DFT results

According to AM05, Ag6Si [P4/mmm] has a computed VBM–CBM gap of 0.0 eV.
At the MS2 level, kesterite-type Cu₂ZnSnS₄ (pressure: 16 GPa) shows a computed VBM–CBM gap of 0.9 eV.
At the hybrid DFT (HSE06) level, Co8Ga [I4/mmm] (remark: doubtful: it includes the strain energy of another functional's geometry) shows an E_f of -0.2 eV per atom.
At the hybrid DFT (HSE06) level, CoSnF6 [I4/m] (spins alternating (110) planes) (remark: doubtful: the cells may differ in a second way, such as a distortion that only some of them made, so their differences needn't come from the stated change) shows a computed VBM–CBM gap of 3.7 eV.
At the DFT (LDA) level, LaPd₄Zn [F4̄3m] shows an electronic DOS in a window of about ±0.2 eV centered on the Fermi energy of 0.408 states/eV per atom.
According to r2SCAN+SOC, Mn₂Pd₃Ge [P3̄m1] (pressure: 6 GPa) has an electronic DOS in a window of about ±0.2 eV centered on the Fermi energy of 0.396 states/eV per atom, a max. atomic spin moment m_s of 4.107 μB and a maximum absolute m_orb over all atomic sites of 0.017 μB.
According to r2SCAN+D3(BJ), VS₃ [P1̄] has a cell volume per atom of 18 Å³ per atom.
At the hybrid DFT (HSE06) level, Mo [Im-3m] (-2.4% uniaxial strain along [001]) shows a computed VBM–CBM gap of 0.0 eV. Experiment gives unstrained Mo (Im-3m) a band gap of 0 eV (a metal, no gap).